Calculated properties

Q: What does DD-RSH-CAM give for a F-site vacancy in Na4AgF5 [Immm, no. 71] (Wyckoff 4j, x = 0.5, y = 0, z = 0.11) (remark: further charges may be stable)?
A: The ε(+/0) − Ev is 5.09 eV, the Ec − ε(+/0) is 2.60 eV, the ε(0/-) − Ev is 5.74 eV and the Ec − ε(0/-) is 1.95 eV.

Q: What does HSE06 hybrid DFT give for Te on Cd's site in Cd3TeS2 [Fdd2] (site 16b at 0.02 0.08 0.51)?
A: The ε(2+/+) − Ev is 0.42 eV, the Ec − ε(2+/+) is 1.25 eV, the ε(+/0) − Ev is 0.85 eV, the Ec − ε(+/0) is 0.82 eV, the ε(0/-) − Ev is 1.54 eV and the Ec − ε(0/-) is 0.13 eV.

Task: estimate the PBE0 result for a complex of a C atom occupying a N lattice site and a Zn atom occupying an Al lattice site in w-aluminium nitride.
Answer: ε(0/-) − Ev 1.83 eV and ε(-/2-) − Ev 3.32 eV

Task: estimate the HSE06 hybrid DFT result for a C atom occupying a N lattice site in Ga2AlN3 [Imm2, no. 44] (crystallographic site 4d, (x, y, z) = (0, 0.16, 0.76)).
Answer: ε(+/0) − Ev 0.36 eV, Ec − ε(+/0) 3.40 eV, ε(0/-) − Ev 1.27 eV and Ec − ε(0/-) 2.49 eV

Q: What does HSE06 hybrid DFT give for Mg on Ti's site next to Nb on Ti's site in rutile TiO2 [P42/mnm] (remark: sensitive to the host's soft mode; the host may rearrange around Mg_Ti–Nb_Ti(+1))?
A: The ε(+/-) − Ev is 0.42 eV and the Ec − ε(+/-) is 2.96 eV.

Q: What does r2SCAN with HSE06 band edges give for an Y-site vacancy in YWN3 [C2/c, no. 15] (crystallographic site 4e, x/a = 0, y/b = 0.71, z/c = 0.25) (remark: further charges may be stable)?
A: The ε(+/3-) − Ev is 1.30 eV and the Ec − ε(+/3-) is 2.07 eV.

Task: estimate the HSE06 hybrid DFT result for interstitial O in Dy2O3 [Ia-3] (remark: further charges may be stable; 4f levels left out).
Answer: ε(+/0) − Ev 0.62 eV, Ec − ε(+/0) 4.87 eV, ε(0/2-) − Ev 1.94 eV and Ec − ε(0/2-) 3.55 eV

Task: estimate the r2SCAN meta-GGA result for Sc on Hf's site next to Sc on Hf's site in HfO2 [Pca21].
Answer: ε(0/2-) − Ev 0.46 eV